Computed values

Task: estimate the HSE06 result for NScTi (space group P-6m2, hexagonal).
Answer: theoretical bandgap 0.00 eV

Task: estimate the r2SCAN+rVV10 result for CrNi2 (space group Immm, orthorhombic) (lattice fixed to that of MoNi2).
Answer: theoretical bandgap 0.00 eV

Q: What does HSE06 give for AlPt4Ti (space group Cmmm, orthorhombic) (biaxially strained by +2% in the (001) plane)?
A: The theoretical bandgap is 0.00 eV.

Task: estimate the HSE06 result for Al3As4In2Sb (space group R3m, rhombohedral).
Answer: theoretical bandgap 1.06 eV

Task: estimate the DD-r2SCANH+SOC result for BiHfLaO6 (space group P312, trigonal).
Answer: theoretical bandgap 4.54 eV

Q: What does HSE06 give for gallia (Ga2O3) (space group R-3, rhombohedral) (external pressure of 3 GPa)?
A: The theoretical bandgap is 4.76 eV.
Experimentally, Ga2O3 (β, C2/m) at ambient pressure has a band gap of 4.6 eV.

Task: estimate the HISS result for MoNi2 (space group Cmcm, orthorhombic).
Answer: theoretical bandgap 0.00 eV

Task: estimate the r2SCAN result for pyroxene-type BiGaO3.
Answer: theoretical bandgap 2.40 eV

Task: estimate the r2SCAN result for Ba2InNi2 (space group R-3m, rhombohedral) (external pressure of 2 GPa).
Answer: theoretical bandgap 0.00 eV

Task: estimate the LDA result for Au3Ni2Ti3 (space group P-62m, hexagonal).
Answer: theoretical bandgap 0.00 eV

Task: estimate the LDA result for NP3Pt2 (space group P21, monoclinic).
Answer: theoretical bandgap 0.21 eV

Task: estimate the PBEsol+DMFT result for La2Ru2Zn (space group Immm, orthorhombic).
Answer: theoretical bandgap 0.00 eV

Q: What does HSE06 give for AuBaIn3 (space group I4mm, tetragonal) (biaxially strained by +1% in the (110) plane)?
A: The theoretical bandgap is 0.00 eV.

Task: estimate the PBE0-1/3 result for FMgO (space group C2/m, monoclinic).
Answer: theoretical bandgap 7.71 eV

Task: estimate the PBEsol+DMFT result for CrMn2Ni (space group Fm-3m, cubic) (biaxially strained by +3.6% in the (001) plane).
Answer: theoretical bandgap 0.00 eV

Q: What does HSE06 give for Mo2PtRu3W2 (space group Cmm2, orthorhombic)?
A: The theoretical bandgap is 0.00 eV.